Simulation summary

We ran RPBE on rescaled r2SCAN geometries on an additional F atom in a-TiN (ensemble average over cells, no zero-point contribution) (remark: not checked against measurements; a cell of the glass isn't fully settled; for H in metallic glasses such barriers are mostly above the measured ones; a learned potential made the glass) and found that its overall activation barrier per atom for permeation from F₂ in the gas phase is -1.02 eV. We ran PBEsol ΔSCF on r2SCAN+rVV10 geometries on a Hf atom (in C9H24HfN3; bonded to 3 N, and to 3 O of the surface) of the adsorbed product of the step O-H* + Hf(NEtMe)4 → O-Hf(NEtMe)3* + HNEtMe on hydroxylated β-Ga2O3(010), with 5.8 terminal OH and 5.8 bridging OH per nm² (coverage 0.73 per nm²) (remark: not checked against measurements; the product may have lower forms; less sure for a transition metal in a compound) and found that its shift in Hf 4f7/2 binding energy from that of Hf with 4 N nearest neighbours in Hf(NEtMe)4 vapour is -0.21 eV. We ran RPBE ΔSCF on r2SCAN+rVV10 geometries on an O atom (in OH; bonded to H, and to Ir of the surface; accepting an H bond from O) of reacted H2O2 (split into 2 × OH (on Ir)) on Ir(111), with a quarter layer of O in fcc hollows (2×2) (coverage 0.98 per nm²) (remark: not checked against measurements; other products may be lower) and found that its O 1s XPS chemical shift with respect to O bonded to H and O in H₂O₂ gas, with the work function of the surface before adsorption added is -5.14 eV. We ran PBEsol ΔSCF on HSE06 geometries on an O atom (bonded to 1 H at 0.99 Å, 1 Ga at 1.90 Å and 1 Zn at 1.99 Å; bonded to the added H; 2.2 Å into the amorphous InGaZnO4 from the interface) at a Ga vacancy with added 2 H (charge +1; 2.0 Å into the amorphous InGaZnO4 from the interface) in a stack of amorphous Al2O3 on amorphous InGaZnO4 (remark: atoms' shifts narrowly missed their lab check; one small model of the interface; includes a wider rearrangement of the stack; a lower structure may be missing) and found that its O 1s chemical shift from the average binding energy in the bulk-like region of the amorphous InGaZnO₄ in the absence of the defect is 1.66 eV, its initial-state contribution to the O 1s core-level shift relative to the mean line position inside defect-free amorphous InGaZnO₄ is 0.77 eV and its final-state relaxation component of the oxygen 1s photoemission shift from the average line inside the amorphous InGaZnO₄ before the defect is introduced is 0.89 eV. When the gas-phase reaction Pd(Me-amd)2 → Pd(Me-amd) + Me-amd (Me-amd: N,N'-dimethylacetamidinato) is calculated with ωB97M(2)//PBE0-D3(BJ) (remark: not checked against measurements), the bond dissociation enthalpy at 298 K is 356.3 kJ mol⁻¹. We ran r2SCAN-D4//ωB97X-D3(BJ) on the gas-phase dissociation Zn(O2CH)2 → Zn(O2CH) + O2CH (remark: not checked against measurements) and found that its dissociation energy at 0 K is 4.18 eV. When one Sb atom on defect-free freestanding single-layer 1H-NbS₂ (at the saddle point for penetration through the sheet) is calculated with rev-vdW-DF2, the ΔE_def(sheet) is 6.20 eV. When the reaction [C5H7O2]* + Ru(dmbd)(CO)3 → [C5H7O2]Ru(dmbd)(CO)2* + CO (Ru(dmbd)(CO)3 = tricarbonyl(2,3-dimethylbutadiene)ruthenium) at a full inhibitor layer of acetylacetone (enol) (bound by Hacac + NH2* → C5H7O2* + NH3; 3.4 per nm²), less one molecule per cell, on NH₂/NH-terminated amorphous Si₃N₄ (4.3 NH₂/nm², 4.3 NH/nm²) (at a gas pressure of 10 Pa, in a 1.16 nm² simulation cell) is calculated with transition-state theory on r2SCAN+rVV10 (remark: not checked against measurements; an unconfirmed saddle; its edge-sharing tetrahedra may be unusually reactive; one patch of a glass that a learned potential made; the slab has a lower form; with estimated vibrations), the log10 of the net rate per site in s⁻¹ at 150 °C, for this reaction in the absence of competing ones is -13.9, the log10 of the net rate per site in s⁻¹ at 250 °C, for this reaction in the absence of competing ones is -11.3 and the log10 of the net rate per site in s⁻¹ at 350 °C, for this reaction in the absence of competing ones is -9.6. We ran HSE06 on r2SCAN geometries on an O atom (bonded to 2 Ga and 1 Zn; 2.94 Å from the defect) at an O vacancy (charge 0; the missing O was bonded to 3 Ga; nearest metals Ga at 1.4 Å, Ga at 1.7 Å, Ga at 2.1 Å, Ga at 3.5 Å and Ga at 3.5 Å) in a-InGaZnO (In:Ga:Zn = 1:3:2) (remark: such values missed their lab check; a learned potential made the glass) and found that its nuclear quadrupole coupling constant C_Q of ¹⁷O is 5.22 MHz. We ran GGA-PBEsol on the (021) twin boundary in MnP-type NiSi (remark: not checked against measurements) and found that its GBE (grain boundary energy) is 1.197 J/m². When an O atom (bonded to 1 In and 2 Ga; 3.46 Å from the defect) at interstitial H (charge -1; as H on metal; nearest metals Zn at 1.7 Å, Ga at 1.9 Å, In at 3.0 Å, In at 3.3 Å and Zn at 3.4 Å) in InGaZnO₄ (amorphous) is calculated with LAK on r2SCAN geometries (remark: such values missed their lab check; a learned potential made the glass; usually not the lowest form at this charge), the nuclear quadrupole coupling constant C_Q of ¹⁷O is 4.34 MHz. When the tetragonal (P42/nmc) phase of HfO₂ with cation-site La on 6.25% of cation sites and anion-site F on 3.12% of anion sites (zero stress, one Hf₃₀La₂O₆₂F₂ special quasirandom structure (SQS)) is calculated with GGA-PBEsol (remark: not checked against measurements; the tetragonal cell has distorted in this method), the minimum pseudocubic lattice parameter is 5.097 angstrom, the middle pseudocubic lattice parameter is 5.107 angstrom and the longest pseudocubic axis is 5.244 angstrom. We ran rev-vdW-DF2 on N₂ on clean Cu(111) (intact molecule, surface coverage 1.14 nm^-2) (remark: the same calculation in r2SCAN+rVV10 missed its lab check) and found that its adsorption energy (negative if bound) is -0.03 eV. We ran r²SCAN on cleavage fracture along a (111) sheet of H_i defects in cubic Ge [Fd-3m] (hydrogen sheet concentration 3.58/nm², equivalent to 1 in every 2 primitive planar cells, neutral supercell, split at an interlayer distance of 2.46 Å) and found that its rigid decohesion energy at an opening of 0.25 Å is 0.120 J/m², its rigid decohesion energy at an opening of 0.45 Å is 0.299 J/m², its rigid decohesion energy at an opening of 0.65 Å is 0.485 J/m², its rigid decohesion energy at an opening of 0.9 Å is 0.692 J/m², its rigid decohesion energy at an opening of 1.4 Å is 0.994 J/m² and its rigid decohesion energy at an opening of 2.2 Å is 1.201 J/m². We ran r2SCAN+rVV10 on ZrCp(NMe2)3 adsorbed on chlorinated rutile TiO2(110), with 2.6 terminal Cl and 2.6 bridging Cl per nm² (intact molecule, surface coverage 0.87 nm^-2) (remark: the gap nearly closes, so it's sensitive to the cell and method) and found that its deformation energy of the substrate is 0.23 eV, its adsorbate strain energy (distortion/interaction analysis) is 0.15 eV, its interaction term of the adsorption energy, with adsorbate and surface in their deformed geometries is -1.72 eV and its E_c^nl contribution to E_ads is -0.82 eV. We ran GGA-PBEsol on Mo [Im-3m] (under a constant hydrostatic tension of 2 GPa, in tension along [111], other stresses relaxed, stress and strain counted from the hydrostatic state) and found that its true axial stress σ_t under 15% tensile strain is 25.2 GPa, its true axial stress σ_t under 17.5% tensile strain is 27.7 GPa and its true axial stress σ_t under 20% tensile strain is 29.8 GPa.